Computed values

Task: estimate the DFT-r2SCAN result for ScRhIn<sub>4</sub>Ga (P4/mmm, no. 123).
Answer: hyperbolic window width 0.00 eV and interband ε<sub>2</sub> averaged over 800–2500 nm 30